formula; system; functional; remark; formation energy (charge +3) [eV]; formation energy (charge +2) [eV]; formation energy (charge +1) [eV]; formation energy (charge 0) [eV]; formation energy (charge -1) [eV]
single nitrogen vacancy near the interface of fully strained Al0.25Ga0.75N on (0001)-oriented GaN; 6.2 Å into the GaN from interface 2, the N face, (000-1), of GaN against Al0.25Ga0.75N, at a site bonded to 4 Ga, Fermi level at the VBM of GaN, against N2 molecules; DFT (r2SCAN); "one site in one model; not checked against measurements"; 2.03; 1.95; 1.83; 4.26; 6.85